First-principles data

Q: What does transition-state theory on r2SCAN-D4//PBE0-D3(BJ) give for the gas-phase reaction AlMe2(OEt) → AlMe2(OH) + C2H4 (remark: not checked against measurements)?
A: The log10 of the first-order rate coefficient at the high-pressure limit, in s⁻¹, at 200 °C is -14.6, the log10 of the first-order rate coefficient at the high-pressure limit, in s⁻¹, at 300 °C is -9.7 and the log10 of the first-order rate coefficient at the high-pressure limit, in s⁻¹, at 400 °C is -6.2.

Q: What does transition-state theory on r2SCAN+rVV10 give for methoxo(methyl)bis(methylcyclopentadienyl)hafnium adsorbed on a full inhibitor layer of acetylacetone (enol) (bound by Hacac → C5H7O2* + ½ H2; 2.5 per nm²) on bare Ru(0001) (1.57 nm² cell) (remark: not checked against measurements; with estimated vibrations)?
A: The Arrhenius activation energy of molecular desorption at 250 °C is 0.89 eV, the log10 of the prefactor of molecular desorption in s⁻¹ at 250 °C is 18.8, the log10 of the rate coefficient for molecular desorption in s⁻¹ at 150 °C is 8.1, the log10 of the rate coefficient for molecular desorption in s⁻¹ at 250 °C is 10.1 and the log10 of the rate coefficient for molecular desorption in s⁻¹ at 350 °C is 11.5.

Task: estimate the r2SCAN meta-GGA result for an In atom (with a share of the trapped electrons; neighbours O at 2.12, 2.19, 2.27, 2.34 and 2.37 Å; nearest metal Ga at 2.76 Å; 2.04 Å from the defect) at an O vacancy (charge 0; the missing O was bonded to 2 In and 1 Ga; nearest metals Ga at 1.1 Å, In at 2.0 Å, In at 3.0 Å, Zn at 3.2 Å and In at 3.6 Å) in amorphous InGaZnO4 (cooled at 270 K/ps) (remark: not checked against measurements; a learned potential made the glass; includes a lasting rearrangement of the glass; with the core hole its sign may differ).
Answer: initial-state chemical shift of the In 1s binding energy from its mean in the defect-free film 0.18 eV and initial-state ΔBE(In 1s) vs. the same atom without the defect 0.05 eV

Task: estimate the PBEsol on rescaled r2SCAN geometries result for the Ag-F pair (Ag on Cu's site and F on Cu's site) in Cu (Fm-3m) (108-site supercell) (remark: not checked against measurements; only an order of magnitude, with no vibrational entropy).
Answer: log10 of the equilibrium association constant K = [XY]/([X][Y]) in dilute solution at 100 °C (pair and free-solute concentrations per host atom) 2.2 and log10 of the equilibrium association constant K = [XY]/([X][Y]) in dilute solution at 400 °C (pair and free-solute concentrations per host atom) 1.3

Task: estimate the r2SCAN meta-GGA result for an extra Cu atom in borosilicate glass with four B to 15 Si (charge 0, mean over cells) (remark: the glass is a bond-switching model).
Answer: Bader charge of Cu at the highest-energy point of the migration path 0.16 e, M$_{tot}$ (migration transition state) 1 μ_B, shortest interatomic distance to Cu at the migration transition state 2.25 Å and transition-state strain energy of the glass matrix for migration 0.11 eV

Task: estimate the r2SCAN meta-GGA result for Y5Ir3 (P63/mcm) (r2SCAN structure) (remark: the structure isn't fully relaxed).
Answer: ρλ along the a axis at constant λ 35.5 ×10⁻¹⁶ Ω m², resistivity–mean free path product for transport along c, constant-λ approximation 26.2 ×10⁻¹⁶ Ω m² and ρ·λ (constant-MFP model, with ρ taken as 3/Tr σ) 31.8 ×10⁻¹⁶ Ω m²

Task: estimate the transition-state theory on rev-vdW-DF2//r2SCAN+rVV10 result for the reaction [C2H3O2]* + Ta(NMe2)5 → NMe2* + [C2H3O2]Ta(NMe2)4* (Ta(NMe2)5 = pentakis(dimethylamido)tantalum) at a full inhibitor layer of acetic acid (bound by AcOH → C2H3O2* + ½ H2; 7.4 per nm²), less one molecule per cell, on W(110) (clean surface) (1.48 nm² cell, gas at 10 Pa) (remark: not checked against measurements; from a constrained structure, not a true saddle; the final products' energy is unknown; with estimated vibrations).
Answer: log10 of net reaction events per site per second at 150 °C, disregarding competing reactions -99.0, log10 of net reaction events per site per second at 250 °C, disregarding competing reactions -81.3 and log10 of net reaction events per site per second at 350 °C, disregarding competing reactions -69.2

Task: estimate the transition-state theory on optB88-vdW//r2SCAN+rVV10 result for HfCl4 adsorbed on a full inhibitor layer of aniline (bound by aniline + OH* → C6H6N* + H2O; 4.2 per nm²) on amorphous HfO$_{2}$ with 6.7×10¹⁴ OH/cm² (1.19 nm² cell) (remark: not checked against measurements; one patch of a glass that a learned potential made; with estimated vibrations).
Answer: Arrhenius activation energy of molecular desorption at 250 °C 0.66 eV, log10 of the rate coefficient for molecular desorption in s⁻¹ at 150 °C 11.1 and log10 of the rate coefficient for molecular desorption in s⁻¹ at 250 °C 12.6

Task: estimate the optB88-vdW//rev-vdW-DF2 result for the reaction C2H2* → CHC* + H* on Al-terminated θ-CuAl2(001) precovered with 13.7 O per nm² (1.46 nm² cell) (remark: the same calculation in rev-vdW-DF2 missed its lab check on clean surfaces' barriers; the layer has a lower arrangement that the search missed; the surface itself rearranges; counts from the reactant's rearranged layer; may include a further rebuilding of the surface).
Answer: TS energy vs. gas-phase reactant 0.64 eV and coverage-induced shift of the transition-state energy from its clean-surface value, both relative to the gas phase 1.34 eV

Task: estimate the DD-PBE0 on HSE06 geometries result for a Fe-for-Ga substitution (Fe$_{\mathrm{Ga}}$) in wurtzite GaN (P6$_{3}$mc) (charge -1, spin 2, about Cs symmetry, nucleus: Ga with 4 N at 1.90 to 1.97 Å, 3.18 Å from the atom with the most spin).
Answer: e²qQ/h for ⁶⁹Ga -12.6 MHz and integrated spin magnetization in the atom's Voronoi volume 0.006 electrons

Q: What does r2SCAN on HSE06 geometries give for a pair made of a Mg-for-Si substitution and a vacancy on the N sublattice (Mg$_{\mathrm{Si}}$–V$_{\mathrm{N}}$) in β-Si$_{3}$N$_{4}$ (charge 0, spin 1/2, on the N site with 3 Si at a mean 1.73 Å, about Cs symmetry, nucleus: Si with 4 N at 1.72 to 1.76 Å, 4.75 Å from the atom with the most spin, mean of 2 alike) (remark: this charge is never the stable one; the isotropic part lacks core polarization)?
A: The isotropic hyperfine constant a(²⁹Si) is -7.09 MHz and the ²⁹Si dipolar hyperfine coupling T (A∥ = a$_{iso}$ + 2T) is -0.45 MHz.

Task: estimate the HSE06 hybrid DFT result for a Si atom (bonded to 1 H at 1.61 Å and 3 Si at 2.35 to 2.37 Å; bonded to the added H; 1.5 Å into the Si from the interface) at interstitial H (charge +1; 0.7 Å into the Si from the interface) in a stack of SiO$_{2}$ on (111) silicon (remark: one small model of the interface).
Answer: IAO-derived net atomic charge q(Si) in the ground state 0.10 e

Task: estimate the r2SCAN meta-GGA result for a Zn atom (bonded to 4 O; 2.65 Å from the defect) at interstitial H (charge -1; as a hydroxyl; nearest metals Ga at 2.5 Å, Zn at 2.7 Å, In at 2.8 Å, Ga at 3.4 Å and Zn at 3.6 Å) in amorphous In-Ga-Zn-O (In:Ga:Zn = 1:1:4) (remark: such values missed their lab check; a learned potential made the glass; metals trap two of the electrons, and in HSE06 such forms are almost never as stable as charge +1; includes a lasting rearrangement of the glass).
Answer: C_Q(⁶⁷Zn) 31.2 MHz and η (EFG) 0.78

Task: estimate the PBE0-D3(BJ)/SMD//B3LYP-D4 with no outer waters result for the aqueous conversion of [Sn(NO3)(H2O)3]⁺ (roughly square pyramidal, singlet, ligand bound by 2 O) to [Sn(NO3)(H2O)2]⁺ (pyramidal, with the ion at the apex, singlet, ligand bound by 2 O) (balanced by liquid water; ligand, in any protonation state: nitrate) (remark: not checked against measurements).
Answer: standard free energy change ΔG° at 25 °C 5.2 kJ/mol

Task: estimate the r2SCAN+rVV10 result for atomic N adsorbed on chlorinated rutile TiO2(110), with 2.6 terminal Cl and 2.6 bridging Cl per nm² (coverage 0.87 per nm²) (remark: at best metastable, as a reacted form is lower in r2SCAN+rVV10; a bond of the surface opens).
Answer: d$_{min}$(N_ads-Ti_surf) 1.87 Å and d$_{min}$(N_ads-O_surf) 1.22 Å

Q: What does r2SCAN meta-GGA give for the nickel palladium phosphide NiPdP (P$\bar{6}$2m)?
A: The lattice parameter a is 5.979 Å and the length of lattice vector c is 3.627 Å.

Task: estimate the ωB97M-V//ωB97X-D3(BJ) result for the gas-phase dissociation InH2(tBu)⁺ → InH(tBu)⁺ + H (remark: not checked against measurements).
Answer: D(0 K) 1.45 eV

Q: What does r2SCAN+rVV10 give for layered hexagonal (held flat) GaN with As on 8.33% of the anion sites (stress-free, Ga48N44As4 cell) (remark: not checked against measurements)?
A: The lattice parameter a is 3.345 Å and the unit-cell dimension along the c axis is 5.000 Å.

Task: estimate the RPBE//r2SCAN+rVV10 result for the removal of one surface atom as GeH(g) on Ge(111), with one H on each top Ge atom (1.25 nm² cell) (remark: not checked against measurements; an upper bound).
Answer: energy cost of removal at the easiest site found, with any ligands abstracted from the surface 4.20 eV

Task: estimate the binary-encounter-Bethe (BEB) theory on Hartree-Fock orbitals with an ωB97M-V threshold result for gaseous Cr(PF3) (name: (trifluorophosphine)chromium) (remark: not checked against measurements; Hartree-Fock's electronic state may differ from DFT's).
Answer: maximum total electron ionization cross section σ$_{max}$ 9.23 Å² and electron impact energy at maximum σ$_{ion}$ 92 eV

Task: estimate the optB88-vdW//rev-vdW-DF2 result for atomic chlorine adsorbed as a layer on N/Ti-terminated TiN(100) (1.07 nm² cell) (remark: not checked against measurements; at best metastable in rev-vdW-DF2; a forced packing, past saturation).
Answer: average formation energy per adsorbate at a coverage of 12.1 nm⁻², relative to gas-phase Cl$_{2}$ -1.60 eV

Task: estimate the DD-PBE0 on HSE06 geometries result for a pair made of a substitutional B atom and the vacancy (B$_{\mathrm{Si}}$–V$_{\mathrm{Si}}$) in c-Si (charge -1, spin 1, about C3v symmetry, nucleus: Si with 4 Si at 2.36 to 2.37 Å, 2.37 Å from the atom with the most spin, mean of 6 alike) (remark: the isotropic part lacks core polarization).
Answer: isotropic hyperfine constant a(²⁹Si) -10.2 MHz and ²⁹Si dipolar hyperfine coupling T (A∥ = a$_{iso}$ + 2T) -2.24 MHz

Q: What does r2SCAN meta-GGA give for an O atom (bonded to 1 In, 1 Ga and 1 Zn; 3.76 Å from the defect) at an O vacancy holding two H (charge 0; as two H on metals; the missing O was bonded to 2 In and 2 Zn; nearest metals Zn at 2.1 Å, Zn at 2.2 Å, In at 2.2 Å, In at 2.5 Å and Zn at 3.5 Å) in amorphous In-Ga-Zn-O (In:Ga:Zn = 1:1:2) (remark: not checked against measurements; a learned potential made the glass; with the core hole its sign may differ)?
A: The initial-state chemical shift of the O 1s binding energy from its mean in the defect-free film is -0.27 eV and the initial-state ΔBE(O 1s) vs. the same atom without the defect is -0.09 eV.

Task: estimate the scalar-relativistic LDA result for an isolated B⁰–S⁰ atom pair (lowest electronic state found, classical scattering by the repulsive part of the potential, by centre-of-mass energy) (remark: not checked against measurements).
Answer: diffusion cross section at 100 eV 1.84 Å², diffusion cross section at 300 eV 0.895 Å², diffusion cross section at 1000 eV 0.362 Å² and diffusion cross section at 3000 eV 0.129 Å²

Task: estimate the r2SCAN ΔSCF on HSE06+D3(BJ) geometries result for an Al atom (bonded to 6 O at 1.83 to 1.99 Å; 2.6 Å into the amorphous Al2O3 from the interface) in a stack of Al$_{2}$O$_{3}$ (amorphous) on (001) SnO (remark: atoms' shifts narrowly missed their lab check; one small model of the interface; the frozen core made Al's shifts 12% off in test molecules).
Answer: Al 2p binding energy shift relative to the average inside the amorphous Al$_{2}$O$_{3}$ -0.45 eV

Q: What does PBE0-D3(BJ)//ωB97X-D3(BJ) give for dissociative electron attachment to gas-phase Fe(CO)$_{3}$(N$_{2}$) producing Fe(CO)$_{3}$⁻ and N$_{2}$ (remark: not checked against measurements; a ground state's spin is unsure)?
A: The minimum energy thermochemically required for the reaction at 0 K is -0.90 eV.

Q: What does LAK on r2SCAN geometries give for an In atom (bonded to 5 O; 3.90 Å from the defect) at interstitial H (charge +1; as a hydroxyl; nearest metals Zn at 2.4 Å, In at 2.7 Å, In at 2.9 Å, In at 2.9 Å and In at 2.9 Å) in amorphous In-Ga-Zn-O (In:Ga:Zn = 5:1:3) (remark: such values missed their lab check, which had only other elements; a learned potential made the glass; includes a lasting rearrangement of the glass)?
A: The C_Q(¹¹⁵In) is -301 MHz.

Task: estimate the optB88-vdW//r2SCAN+rVV10 result for the reaction AsH3 → AsH2* + H* on bare Si0.5Ge0.5(100), with buckled dimers (p(2×2)) (1.22 nm² cell) (remark: r2SCAN+rVV10 missed its lab check on barriers; a lower path may exist; one random arrangement of the alloy).
Answer: activation barrier from the adsorbed state 0.34 eV and apparent barrier (transition state vs. separated reactants) -0.45 eV

Task: estimate the r2SCAN + harmonic transition-state theory result for a Ge dangling bond back-bonded to three Si atoms near the SiO$_{2}$/relaxed Si$_{0.75}$Ge$_{0.25}$(001) interface (0.5 Å into the Si0.75Ge0.25 from interface 2, total charge 0, reaction: Ge• + H2 → Ge-H + H) (remark: one path at one site in one model; a doubtful saddle; no saddle lies above both ends; only H's modes are counted; no tunnelling; the same calculation in HSE06 missed its lab check).
Answer: forward kinetic isotope effect, k$_{H}$/k$_{D}$, at 125 °C 4.1 and forward kinetic isotope effect, k$_{H}$/k$_{D}$, at 400 °C 2.7

Task: estimate the HSE06 hybrid DFT result for a pair made of a N-for-O substitution and an interstitial H atom (N$_{\mathrm{O}}$–H$_{\mathrm{i}}$) in monoclinic Ga$_{2}$O$_{3}$ (charge +1, spin 1/2, on the O site with 3 Ga at a mean 1.87 Å, about C1 symmetry, nucleus: O with 3 Ga at 1.84 to 1.94 Å, 2.95 Å from the atom with the most spin) (remark: this charge is never the stable one).
Answer: ¹⁷O HFC principal value A$_{ii}$ (lowest in magnitude) -0.38 MHz, ¹⁷O principal hyperfine coupling constant (middle by magnitude) -0.39 MHz, principal component of A(¹⁷O) with the largest absolute value -13.3 MHz and core contribution to the ¹⁷O Fermi contact term 3.40 MHz

Q: What does RPBE-D3//r2SCAN+rVV10 give for CF adsorbed on amorphous SiO2 with 4.1 OH per nm² (coverage 0.69 per nm², reacted: split into CO (with O from the surface, on Si) and F (on Si), 1 C-F bond opened) (remark: the same calculation in r2SCAN+rVV10 missed its lab check; one small patch, and a learned potential made the glass; the surface is metastable, as it has a lower form; other products may be lower)?
A: The adsorption energy with surface reaction, referenced to the gas-phase molecule (exothermic negative) is -2.45 eV.

Q: What does TASK on r2SCAN geometries give for Ge (Fd-3m) with Pb on 1.56% of the Ge sites (6.8×10²⁰ cm⁻³) (periodic array of neutral dopants, at the undoped r2SCAN lattice, no spin-orbit coupling, conduction band edge taken at L) (remark: the same calculation in HSE06 missed its lab check; other states lie between the host-like edges; the band edge that is followed isn't the host's outermost in this method)?
A: The calculated change in E$_{g}$ with doping (host-like valence edge to host-like conduction edge) is -0.047 eV.